compound, symmetry, theory, remark, result
Ba2ZnUO6, Fm-3m, r²SCAN with spin–orbit coupling, -, S_undoped(900 K) 992 uV/K
Ta2MgS4, Imm2, r²SCAN with spin–orbit coupling, "The undoped crystal's own electrons and holes change the coefficient by 10 μV/K or more up to 10¹⁸ per cm³ at 300 K, up to 10¹⁹ at 600 K and up to 10²⁰ at 900 K, and the second set's often at heavier doping and lower temperature too. Those values, of which some even have their sign reversed, hang on the gap, and on giving electrons and holes the same relaxation time. r2SCAN usually makes a gap too narrow. HSE06 gives these bands a gap of 0.48 eV", Seebeck coefficient S_a of the undoped material at 300 K -108 uV/K; Seebeck coefficient S_a of the undoped material at 600 K -66 uV/K; Seebeck coefficient S_a of the undoped material at 900 K -33 uV/K; intrinsic Seebeck coefficient along the b axis at 300 K -45 uV/K; intrinsic Seebeck coefficient along the b axis at 600 K -59 uV/K; intrinsic Seebeck coefficient along the b axis at 900 K -57 uV/K